First-principles data

pyrochlore Zr$_2$La$_2$O$_7$(111) surface
functional: r2SCAN+rVV10
remark: may be polar
surface energy: 1.7 J/m2

skutterudite RhSb$_3$
functional: r2SCAN
G: 60 GPa
elastic modulus (E): 149 GPa

LiTi2N3 (space group Immm)
functional: r2SCAN
ΔH$_f$: -1.6 eV per atom

orthorhombic NbZrC (space group Pnma)
functional: r2SCAN
degree of elongation of the equilibrium particle shape: 1.05
particle flatness (Wulff model): 1.098
Wulff area ratio A$_{hkl}$/A$_{total}$ for the dominant form: 31 %
average surface energy γ$_{avg}$ of the Wulff particle: 2.32 J/m2
formation energy of a 5 nm nanoparticle: -0.326 eV per atom
sphericity Ψ of the equilibrium particle shape: 0.95

phi-Al$_{10}$Mn$_3$
functional: r2SCAN, from the Fermi surface
mean intraband plasma frequency: 2.15 eV

hexagonal Fe$_2$Mn$_3$Si$_3$(11-22) surface (space group P6$_3$/mcm)
functional: r2SCAN
surface energy: 1.9 J/m2

β-ZrI$_2$
functional: r2SCAN+rVV10
net spin moment: 0.0 Bohr magnetons per atom

tetragonal ZnCuAgGeSe$_4$ (space group I-4)
functional: r2SCAN+rVV10
net spin moment: 0.0 Bohr magnetons per atom